| Crystal | Case | Method | Remark | Result |
|---|---|---|---|---|
| Si(110), with one H on each top Si atom | etch step (*Si)(*SiH)2SiH + H2O2(g) → (*SiH)2SiH(OH) + *Si(OH) (H2O2 breaking the Si-Si back bond), 1.25 nm² cell | r2SCAN+rVV10 | - | product Si–O bond length (shorter of the two newly formed bonds) 1.66 Å; r(Si-O), longer new bond, product 1.68 Å |
| H/4H-SiC(0001) at a coverage of one H on every surface Si site | etch step (*C)2Si(OH)2 + H2O(g) + H2O(g) → (*C)Si(OH)3 + *CH + H2O(g) (H2O breaking the Si-C back bond, with a second H2O as the proton's relay; once the site has reacted with 1 H2O), cell area 0.98 nm² | r2SCAN+rVV10 | on the hexagonally stacked one of this polytype's two terraces | product Si-O bond length (new bond) 1.63 Å; product C-H bond length (new bond) 1.09 Å |